DFT results

Calculations on ordered Mg0.75Zn0.25O (space group Pmm2, orthorhombic) (+3% biaxial strain in the (001) plane) with WC yield an energy relative to the unstrained cell of 9.714 meV/atom and a mean in-plane stress, positive in tension of 4.523 GPa. Calculations on AgK2Sb (space group Cmcm, orthorhombic) (-0.75% uniaxial strain along [100]) with WC yield an energy relative to the unstrained cell of 0.223 meV/atom and a uniaxial stress, positive in tension of -0.289 GPa.